Calculated properties

Within DFT (PBEsol), a chlorine dopant on a beryllium site (Cl_{Be}) (site 2 of 2) in beryllium diphosphide (BeP2) [C2/c] (1 of 8 replaced) (remark: doubtful) is found to have a ΔE_sub of 2.63 eV. Within SG4, Sc substituting for Ga in Ga2Te5 [I4/m] (1 in 8) (remark: doubtful: it includes the strain energy of another functional's geometry) is found to have a ΔE_sub of -1.36 eV. Within r2SCAN meta-GGA, a zinc dopant on a magnesium site (Zn_{Mg}) in Mg4Rh7As6 [Im-3m] (1 of 8 replaced) is found to have a ΔE_sub of 1.27 eV. Within DFT-LDA, a silver dopant on a zinc site (Ag_{Zn}) in Ba3Au2Zn2P4 [P-3m1] (1 of 8 replaced) (remark: doubtful: it includes the strain energy of another functional's geometry) is found to have a ΔE_sub of 0.31 eV. An antimony dopant on a germanium site (Sb_{Ge}) (site 3 of 3) in Ca2TaPt3Ge4 [C222] (1 of 12 replaced) was studied in DFT (PBEsol), where its ΔE_sub equals 0.33 eV. Within r2SCAN+SOC, a gallium dopant on a zinc site (Ga_{Zn}) in SrAu3Zn2 [P6/mmm] (1 of 12 replaced) (remark: doubtful: it includes the strain energy of another functional's geometry) is found to have a ΔE_sub of -0.01 eV. An antimony dopant on a phosphorus site (Sb_{P}) (site 2 of 3) in In6P5As [P-4m2] (1 of 10 replaced) was studied in HSE06 hybrid DFT (remark: doubtful: it includes the strain energy of another functional's geometry), where its ΔE_sub equals 0.52 eV. Within r2SCAN+rVV10, a nickel dopant on a copper site (Ni_{Cu}) in Pt2CuAl [P4/mmm] (1 of 8 replaced) is found to have a ΔE_sub of 0.18 eV.